formula  system  functional  remark  adsorption energy, defined as E(adsorbate/surface) − E(surface) − E(free adsorbate) [eV]
SiH2(NHtBu)2 adsorbed on dried amorphous SiO2, with strained, exposed Si and 1.4 free OH per nm²  molecularly adsorbed at 0.69 per nm²  HSE06-D3//r²SCAN+rVV10  the same calculation in r2SCAN+rVV10 missed its lab check; one small patch, and a learned potential made the glass; the surface is metastable, as it has a lower form  -1.99
N2O/Si(100)-(2×1)-H (one H bonded to each dimer atom)  molecularly adsorbed at 0.85 per nm²  RPBE-D3//r²SCAN+rVV10  not checked against measurements; at best metastable, as a reacted form is lower in r2SCAN+rVV10  -0.14